Calculated properties

DFT (PBE) gives In substituting for Si in HfSiC2 in R3m (under +2.25% of biaxial strain in the (0001) plane (on the ordered crystal's own axes), 1 in 7) an a-axis lattice constant of 3.384 Å, a c of 16.70 Å, an avg. dopant–NN distance (4 neighbors) of 2.330 Å and a change in average atomic volume of 0.683 %.